First-principles data

Crystal	Symmetry	Theory	Energy of formation [eV per atom]
Rb2(NH2)Cl	Pmc21, orthorhombic	r2SCAN+rVV10	-1.03